r2SCAN+rVV10 run on α-cristobalite SiO2(101) with 4.9 single Si-OH groups per nm², reaction O-HfCl3* + MeOH → O-HfCl2(OMe)* + HCl (co-reactant's ligand exchange; following O-H* + HfCl4 → O-HfCl3* + HCl; the grafted Hf is bonded to one O and one OH of the surface), lateral cell area of 1.63 nm² finished: zero-point correction to the activation barrier (from the adsorbed state) = -0.12 eV, zero-point correction to the transition-state energy (relative to the separated reactants) = -0.04 eV, zero-point correction to the adsorption energy before reaction = 0.08 eV, zero-point correction to the reaction energy (from the separated reactants to the separated products) = -0.11 eV
ωB97M-V//r2SCAN+rVV10 run on H-capped silicon (100)-(2×1) surface, one H on each atom of the dimers, reaction Si-H* + Hf(MeCp)2Me(OMe) → Si-OMe* + HfH(MeCp)2Me (Hf(MeCp)2Me(OMe) = methoxo(methyl)bis(methylcyclopentadienyl)hafnium), slab cell with a surface area of 1.18 nm² (remark: not checked against measurements) finished: reaction energy (from the separated reactants to the separated products) = 0.59 eV
LDA run on HfO2 (Pca2₁) doped with Zr at 50% of the cation sublattice, mechanically free, single SQS configuration Hf16Zr16O64, uniform polarization flip, spacer layers turn polar and polar layers turn into spacers (remark: not checked against measurements; another path to the same state is lower) finished: switching barrier = 145.2 meV per formula unit
B2GP-PLYP-D3(BJ)//ωB97X-D3(BJ) run on gas-phase ion-pair formation e⁻ + BMe2(SMe) → BMe2⁺ + SMe⁻ + e⁻ (remark: not checked against measurements) finished: thermochemical threshold energy at 0 K = 8.76 eV
r2SCAN+rVV10 run on non-polar orthorhombic Hf0.5Zr0.5O2 (space group Pbcn) co-doped with 12.5 cat.% Ga and 12.5 cat.% Nb, 0 GPa, Hf12Zr12Ga4Nb4O64 quasirandom supercell, single configuration (remark: not checked against measurements) finished: shortest edge of the pseudocubic cell = 4.895 Å, middle edge of the pseudocubic cell = 5.126 Å, longest edge of the pseudocubic cell = 5.636 Å
ωB97M(2)//PBE0-D3(BJ) run on gas-phase reaction SiMeCl3 → SiMeCl2 + Cl finished: bond dissociation enthalpy at 298 K = 470.9 kJ/mol
r2SCAN with half a core hole run on amorphous In-Zn oxide (In:Zn = 1:3), O atom (neighbours In at 2.13 Å (which has 6 O), In at 2.15 Å (6 O), In at 2.16 Å (6 O), Zn at 2.28 Å (3 O); 3.62 Å from the defect) at an O vacancy (charge 0; the missing O was bonded to 1 In and 3 Zn; nearest metals Zn at 1.7 Å, Zn at 1.9 Å, In at 2.2 Å, Zn at 2.4 Å and Zn at 3.1 Å), 1 eV broadening, energy scale calibrated to ZnO's measured peak (remark: such values missed their lab check; a learned potential made the glass; it may ionize in a larger cell) finished: onset of the O K-edge absorption (where the cross-section reaches 0.25 Mb) = 531.22 eV, centroid of the O K-edge absorption (over 528 to 548 eV) = 538.25 eV, peak energy of the O K-edge absorption (1st of 3 peaks) = 533.9 eV, peak energy of the O K-edge absorption (2nd of 3 peaks) = 537.8 eV, peak energy of the O K-edge absorption (3rd of 3 peaks) = 539.6 eV
r2SCAN molecular dynamics run on (0001) graphite surface, one impact of a neutral 30 eV Ar atom, arriving at 90° to the surface plane, directed at a point 0.1 Å from the center of the broadest gap among the uppermost atoms, line of approach 1.32 and 1.36 Å from two top carbon atoms, target at 0 K, depths beneath the host's outermost atom, negative toward the vacuum (remark: one trajectory, not a mean) finished: distance from the projectile to its nearest atom (at 64.2 fs) = 2.93 Å, distance from the projectile to its nearest atom (at 82.4 fs) = 3.19 Å, distance from the projectile to its nearest atom (at 98 fs) = 3.58 Å
PBEsol run on body-centered cubic niobium, niobium-vacancy-assisted migration of niobium-site silicon, path: the lowest for long-range travel (remark: this method makes the host too soft in shear; an unconfirmed saddle; this method missed its lab check) finished: migration barrier at a hydrostatic volume change of -1.5% = 0.872 eV, migration barrier at a hydrostatic volume change of +1.5% = 0.794 eV, migration barrier at -2% biaxial strain in the (110) plane in the most favourable orientation = 0.857 eV, migration barrier at +2% biaxial strain in the (110) plane in the most favourable orientation = 0.825 eV, migration barrier at -1% strain under uniaxial stress along [100] in the most favourable orientation = 0.856 eV, migration barrier at +1% strain under uniaxial stress along [100] in the most favourable orientation = 0.851 eV
transition-state theory on r2SCAN+rVV10 run on bare ruthenium(0001), H2 adsorbed on a full inhibitor layer of acetic acid (bound by AcOH → C2H3O2* + ½ H2; 7.6 per nm²), surface cell area 1.57 nm², p = 10 Pa (remark: this method missed its lab check on layers' densities and losses; includes a rearrangement of the surface) finished: log10 of the equilibrium fractional coverage by the intact molecule, ignoring reactions (250 °C) = -9.6
DD-PBE0 on HSE06 geometries run on 4H-silicon carbide, pair made of nitrogen substituting for carbon and a missing carbon atom, 4H polytype, charge 0, spin 1/2, on the hexagonal site of C and the quasi-cubic site of C, about Cs symmetry, nucleus: N with 3 Si at 1.79 to 1.80 Å, part of the defect, 3.62 Å from the atom with the most spin finished: isotropic ¹⁴N hyperfine coupling a = -1.98 MHz, axial ¹⁴N hyperfine coupling b (A∥ = a + 2b) = -0.16 MHz, quadrupole coupling eQVzz/h of ¹⁴N = -1.84 MHz, net spin on the atom (in its Voronoi cell) = -0.004 electrons
rev-vdW-DF2 run on surface reaction CH3CH2CH3* → CH3CHCH3* + H* on the Al-terminated γ-TiAl(110) surface finished: C-H distance in the transition state (breaking bond) = 1.66 Å, magnitude of the transition state's imaginary frequency (rigid slab) = 1272 cm-1, net Bader charge on the adsorbate in the transition state = -0.77 e, zero-point correction to the forward barrier = -0.20 eV